Simulation summary

With r²SCAN, we obtain for Zn at the Σ7 (321)[-111] symmetric tilt grain boundary in bcc Mo (substituting for Mo 2.9 Å from the boundary plane, one solute atom per 0.93 nm²) (remark: this method missed its lab check) a segregation energy from a substitutional site in bulk Mo (negative if bound) of -0.13 eV.

With r²SCAN, we obtain for interfacial Cl in the Mo(110)/N-TaN(0001) coincidence interface (N-terminated TaN, WC structure type) (one solute per 1.05 nm² of interface, lattice-matched at 15:14 surface cells with a 0.4° twist, mismatch strain of 1.4% and -0.7% taken up by TaN) (remark: not checked against measurements; an idealized interface, with no sites tried inside the TaN) a segregation energy from a substitutional site in bulk Mo (negative if bound) (most stable site) of -1.51 eV.